DFT results

The reaction N-SiH2Me* + NH3 → N-SiHMe(NH2)* + H2 (co-reactant's ligand exchange; following N-H* + SiH3Me → N-SiH2Me* + H2; the grafted Si is bonded to one NH of the surface) on β-Si3N4(0001) terminated with 6.0 NH2 and 6.0 NH groups per nm² (simulation cell of area 1.50 nm²) was studied in r2SCAN+rVV10, where its length of the new Si-N bond in the product equals 1.72 Å and its length of the new H-N bond in the product equals 1.01 Å.